{"formula": "hydrolysis of the Si-Si bond in SiH2(OH)-SiH2F (a cluster model of silicon) in aqueous solution", "case": "3 further explicit waters, in pure water, associative path", "xc": "r2SCAN-D4/SMD//B3LYP-D4", "remark": "this method missed its lab check", "Gibbs energy barrier at 25 °C (largest rise from the reactants or any minimum reached first) [kJ/mol]": 98.3, "log10 of the Eyring rate per bond in s⁻¹ (25 °C, in pure water)": -4.4}
{"formula": "the aqueous oxidation of the Ge-H bond of Ge(OH)3-H by HO2⁻", "case": "3 further explicit waters, etchant at 1 mol/L, multistep oxidation", "xc": "LC-ωPBE-D3(BJ)/SMD//B3LYP-D4", "remark": "this method missed its lab check; ωB97M-V's barriers for Ge and SiGe are far above those from measured etch rates", "Gibbs energy barrier at 25 °C (largest rise from the reactants or any minimum reached first) [kJ/mol]": 122.2, "log10 of the Eyring rate per bond in s⁻¹ (25 °C, 1 mol/L of etchant)": -8.6}
{"formula": "HF-induced splitting of SiF3-OSiH3 (SiO2 model cluster) at its Si–O bond under aqueous conditions", "case": "3 further explicit waters, etchant at 1 mol/L, associative path", "xc": "DLPNO-CCSD(T)/CBS//B3LYP-D4 plus ωB97M-V/SMD solvation", "remark": "this method missed its lab check", "Gibbs energy barrier at 25 °C (largest rise from the reactants or any minimum reached first) [kJ/mol]": 44.5, "log10 of the Eyring rate per bond in s⁻¹ (25 °C, 1 mol/L of etchant)": 5.0}
{"formula": "aqueous cleavage of the Si-N bond of Si(NH2)3-NH2 (a cluster model of silicon nitride) by NH2OH (by its O)", "case": "3 further explicit waters, etchant at 1 mol/L, an alternative to the lowest path found, associative path", "xc": "r2SCAN-D4/SMD//B3LYP-D4", "remark": "this method missed its lab check; ωB97M-V's Si-N barriers are far below those from measured etch rates", "Gibbs energy barrier at 25 °C (largest rise from the reactants or any minimum reached first) [kJ/mol]": 54.9}